{"compound": "trigonal Rb₃CaMn₂Cl₉", "space_group": "#164", "method": "r2SCAN+U+rVV10", "energy above hull (E_hull) [meV per atom]": 7, "mass per unit volume [g/cm3]": 2.98}